DFT results

With DFT-r2SCAN, we obtain for tetragonal ZnPd<sub>5</sub>P (P4/mmm, #123) a superconducting temperature at other mu star (0.10) of 0.00 K and a superconducting temperature at other mu star (0.16) of 0.00 K.
Calculations on chalcopyrite zinc silicon arsenide with DFT-r2SCAN yield a strongest infrared line of 396 cm-1, a strongest infrared line's intensity of 368 km/mol, a total infrared intensity of 771 km/mol and a highest polar longitudinal frequency of 408 cm-1.
With r2SCAN + SOC, we obtain for electrons in MgS (R3m) a highest power factor over relaxation time (300 K) of 2.2 ×10¹⁰ W/(m K² s), a highest power factor over relaxation time (600 K) of 6.3 ×10¹⁰ W/(m K² s) and a highest power factor over relaxation time (900 K) of 19 ×10¹⁰ W/(m K² s).
With DFT-r2SCAN, we obtain for triclinic Al<sub>2</sub>CaSrSi<sub>2</sub>N<sub>6</sub> (P1, #1) a highest phonon frequency of 1043 cm-1, a highest longitudinal phonon frequency at gamma of 1043 cm-1, a mean phonon frequency of 483 cm-1, a Debye temperature of the mean phonon frequency of 926 K, a widest phonon gap of 34 cm-1 and a zero point energy of 89.7 meV/atom.